{"compound": "substitutional W on Sc sites at the Al3Sc(111)/O-terminated α-quartz SiO2(0001) coincidence interface", "system": "1 solute per 0.87 nm², 3:4 surface unit cell match, twist angle 30°, SiO2 strain 1.7% and 1.7%", "method": "PBEsol", "remark": "the same calculation in r2SCAN missed its lab check; an idealized interface, with no sites tried inside the SiO2; the partner has distorted; a lower structure may exist; the conductor would break within itself first; the fracture surfaces are metastable; the bare oxygen-rich face may have a lower form", "Rice-Wang change in work of separation per solute atom, solute on the Al3Sc fracture surface (negative if embrittling) [eV]": 0.14}
{"compound": "hydroxylated α-Al2O3(0001), with 15.3 bridging OH per nm²", "system": "reaction O-H* + (O)2Si(OEt)2* → (O)3Si(OEt)* + EtOH (later ligand exchange; following O-H* + Si(OEt)4 → O-Si(OEt)3* + EtOH and then O-H* + O-Si(OEt)3* → (O)2Si(OEt)2* + EtOH; the grafted Si is bonded to two O of the surface), 1.37 nm² cell", "method": "rev-vdW-DF2//r2SCAN+rVV10", "remark": "r2SCAN+rVV10 missed its lab check on barriers", "reaction barrier [eV]": 1.11, "reverse activation energy relative to the adsorbed products [eV]": 0.58}